First-principles data

Q: What does r2SCAN meta-GGA give for Ga₂AlB₂P₅ [Cm] (remark: without LO-TO splitting)?
A: The highest-frequency Γ mode without LO–TO splitting is 687 cm^-1.

Task: estimate the HSE06 hybrid DFT result for RbAgF5 [C2/m] (remark: doubtful: it relaxed to a cell whose proportions differ from the given one's by over 8%).
Answer: theoretical band gap 0.00 eV